Computed values

rhombohedral PbSnSe2 (space group R-3m, No. 166) was studied in r2SCAN, where its computed minimum vertical gap between the valence and conduction bands equals 0.10 eV. Within r2SCAN+U, orthorhombic perovskite scandium chromite is found to have a computed minimum vertical gap between the valence and conduction bands of 2.90 eV. Within HSE06, orthorhombic ScAlTe3 (space group Cmc21, No. 36) is found to have a computed minimum vertical gap between the valence and conduction bands of 1.37 eV. β-yttrium fluoride was studied in HSE06, where its computed minimum vertical gap between the valence and conduction bands equals 10.26 eV.